anatase-phase TiO$_2$/SnO$_2$ superlattice with (100) interfaces, 3 and 1 cation planes in turn, stress-free, space group Pmma, the ideal anatase cell's axes by DFT-LDA (remark: the same calculation in r2SCAN+rVV10 missed its lab check) → soft-mode frequency ω$_s$ in the a direction 140 cm⁻¹, soft-mode frequency along the b axis 43 cm⁻¹, wavenumber of the soft transverse optical phonon polarised along c 314 cm⁻¹, soft-mode share of the a-axis lattice permittivity 0.44, Δε$_{soft}$/ε$_{ion}$ along b 0.15, soft-mode fraction of the ionic dielectric constant along c 0.49
OCH$_3$-terminated α-cristobalite SiO$_2$(101) (4.9 OCH$_3$/nm²), C atom (in CO; bonded to O, and to O and C of the surface) of reacted CO (turned into C2H3O (with CH3 from the slab, on O)), coverage 0.61 × 10¹⁴ cm⁻² by r2SCAN on r2SCAN+rVV10 geometries (remark: other products may be lower) → ground-state q$_{Bader}$(C) 1.60 e
amorphous oxide of In and Ga in the atomic ratio 1:1, O atom (bonded to 3 In and 1 Ga; 2.54 Å from the defect) at interstitial H (charge +1; as a hydroxyl; nearest metals Ga at 2.4 Å, Ga at 2.5 Å, In at 2.6 Å, In at 2.6 Å and In at 2.7 Å) by r2SCAN meta-GGA (remark: such values missed their lab check; a learned potential made the glass; the sign means little, as η is near 1) → C_Q (e²qQ/h) of ¹⁷O -2.44 MHz, η (EFG) 0.90
ordered Hf$_{0.5}$Zr$_{0.5}$O$_2$ (space group Pc), C-on-O substitution neighboring a Ta-on-Hf substitution, polar orthorhombic phase, Hf and Zr in alternate (001) planes, charge +3, on the O site with 2 Hf at 2.04 to 2.13 Å and 1 Zr at 2.17 Å, atom: Ta with 6 O at 1.96 to 2.20 Å and 1 C at 2.04 Å, part of the defect by r2SCAN ΔSCF (remark: such values missed their lab check, which had only other elements; the frozen core may make Ta's shifts 10 to 20% too large) → Ta 4f XPS chemical shift vs. Ta on the Hf site (q = +1) -0.65 eV, initial-state contribution to the Ta 4f core-level shift relative to substitutional Ta on the Hf site in charge state +1 -0.61 eV, Ta 4f XPS shift due to final-state effects (referenced to tantalum substituting for hafnium in the +1 charge state) -0.04 eV